Calculated properties

Q: What does r²SCAN give for an O vacancy occupied by a single H atom in amorphous In-Ga-Mg-O (In:Ga:Mg = 1:1:1) (H bound to a pair of Ga atoms at distances of 1.60 and 1.96 Å, q = 0, no O closer to H than the one at 2.79 Å) (remark: a learned potential made the glass)?
A: The Bader charge of H is -0.42 e.

Task: estimate the r²SCAN result for an added hydrogen atom in amorphous Ti42C17N41 (in one cell, at the most stable site, with nearby atoms C 1.10, C 2.15, Ti 2.34 Å away) (remark: a learned potential made the glass).
Answer: Bader charge of H 0.04 e, rough partial volume of H -0.6 Å³ and largest displacement of a host atom (one of C) 0.30 Å

Q: What does r²SCAN give for one H atom captured by and sitting in an O vacancy of amorphous SnO2 (Sn–H configuration (1.73 Å), 2.74 Å between H and the closest O, charge state q = 0) (remark: a learned potential made the glass)?
A: The Bader charge of H is -0.37 e.

Task: estimate the r²SCAN result for H_{i} diffusion in tetragonal TaTiN2 (space group I4_1/amd) (highest saddle for 3D diffusion, H coordinated by 1 Ti, 1 Ta and 2 N) (remark: the real crystal is probably full of vacancies, unlike this ideal one).
Answer: Bader charge of H -0.35 e and Bader volume of H 3.2 Å³

Q: What does r²SCAN give for H interstitial in amorphous In-Hf-Zn-O (In:Hf:Zn = 3:1:2) (H bound to a pair of Zn atoms at distances of 1.80 and 1.82 Å, q = 0, no O closer to H than the one at 2.26 Å) (remark: a learned potential made the glass)?
A: The Bader charge of H is -0.17 e.